ZrTi3B2S2 [P3m1] by HSE12s → D(E) averaged from about 0.2 eV below to about 0.2 eV above EF 0.390 states/eV per atom
platinum diantimonide [Fm-3m] by HSE → D(E) averaged from about 0.2 eV below to about 0.2 eV above EF 0.282 states/eV per atom
Na2SrSbH [P4/mmm] by PET-MAD-S 1.6 (machine-learned potential) → G_VRH 26.68 GPa, VRH-averaged elastic modulus E 61.69 GPa, second-order elastic constant C11 75.81 GPa, second-order elastic constant C12 12.64 GPa, second-order elastic constant C13 10.39 GPa, second-order elastic constant C33 54.32 GPa
KVTe3 [C2221] by PBEsol+DMFT → largest local d moment surviving at long times in the paramagnet 0.304 μ_B, largest instantaneous d-shell magnetic moment 1.968 μ_B, quasiparticle mass enhancement 1.285
Cs3Ag3P2 [R-3m] by MVS (remark: doubtful) → average electron effective mass 0.47 m_e
BaPdO3 [P63mc], +1.2% strain applied along the [11-20] axis by GW (G0W0@HSE06) → theoretical band gap Eg 3.90 eV
Ta2Mn2Ir3Rh [Fmmm] by PET-OMat-S (machine-learned potential) → bulk elastic modulus 208 GPa
Ag2Ga2SSe3 [C2], (001) in-plane biaxial strain of -0.8% by HSE → cell length a 12.25 angstrom, lattice constant b 5.956 angstrom, c 5.969 angstrom, mass per unit volume 5.386 g/cm3, mean NN distance 2.406 angstrom, shortest bond length from Ga to its first coordination sphere 2.302 angstrom
Ta10MoW [C2/m] by EAM (force field) → S-wave velocity of the polycrystalline material 2.167 km/s, Debye temperature (elastic) 278.4 K
AlGaSnI6 [R3] by HSE06+D3 → maximum zone-centre vibrational frequency of the computational cell 373.5 cm⁻¹, energy relative to the composition-weighted average of Ga2SnI6 and Al2SnI6 in their R3 forms -12.85 meV/atom
La2InSi [Fm-3m], constrained to the La2InGa lattice by DFT-LDA → D(E) averaged from about 0.2 eV below to about 0.2 eV above EF 0.890 states/eV per atom, average band velocity magnitude at EF 4.009 10⁵ m/s
BeCd2ZnTe4 [R3m], (0001) in-plane biaxial strain of +1% by HSE (remark: without LO-TO splitting) → highest Γ-point phonon frequency 470 cm⁻¹
CuZnGa [P-62m] by r²SCAN → formation energy 0.00 eV/atom
In2SbS [P4/mmm] by PET-OMAD-S (machine-learned potential) → V/N 24.6 Å3/atom
TiV2SiC4 [P3m1], constrained to the TiMo2SiC4 lattice by r²SCAN → theoretical band gap Eg 0.00 eV
ZrSeTe [F-43m] by GGA-PBEsol → bulk elastic modulus 34 GPa